Compound, System, Theory, Bonded C–H distance [Å], Bonded C–O distance [Å], z coordinate relative to the highest non-hydrogen atom of the slab without adsorbate [Å]
(101) surface of α-cristobalite SiO2 with a single-silanol density of 4.9 nm⁻², "C atom (in a molecule with no bond to the surface; bonded to 3 H and O; one of 3 alike) of intact adsorbed SiMe(OMe)3, coverage 0.61 per nm²", r2SCAN+rVV10, 1.09, 1.44, 1.2